Calculated properties

compound & symmetry & system & functional & outward relaxation relative to the bulk-terminated position [Å] & displacement parallel to the surface from the ideal bulk site [Å] & Bader charge [e] & closest Bi-Se contact [Å] \\
\hline
bismuth selenide (0001) surface & R-3m & tetradymite structure, 19.6 Å slab, relaxed in the 1×1 cell, cut between atomic planes 2.80 Å apart, with Se outermost on both sides, for the Bi atom 1.55 Å below the outermost atom & r2SCAN+rVV10 & 0.01 & 0.00 & 1.11 & 2.851 \\